Calculations on hexagonal Ta5Si3 in P63/mcm with r²SCAN yield a formation enthalpy of -0.54 eV atom⁻¹. Experimentally, Ta5Si3 (I4/mcm) has a formation enthalpy of -334.7 kJ/mol (298 K).

With GGA-PBEsol, we obtain for monoclinic Ta3Se4 in C2/m a theoretical band gap of 0.00 eV.

With optB88-vdW+U, we obtain for monoclinic MoSeO4 in P2/m (at 7.5 GPa) a magnetization M of 0.00 Bohr magnetons per atom.

With DFT-LDA, we obtain for monoclinic Sn4Si4C5Ge3 in Pm (-1.5% biaxial strain in the (100) plane) a density of states N(E) averaged over approximately EF ± 0.4 eV of 0.142 states/eV per atom.